Q: What does DFT-PBEsol give for ordered InP0.5As0.5 (P-4m2)?
A: The lowest zone-center optical phonon frequency (negative if imaginary) is 58.76 cm-1.

Task: estimate the DFT (r2SCAN) result for Sr3HfZr2O9 (P4/mmm).
Answer: lattice parameter along the a axis 4.135 Å, lattice parameter c 12.41 Å, ρ 6.009 g/cm³ and mean nearest-neighbor separation 2.233 Å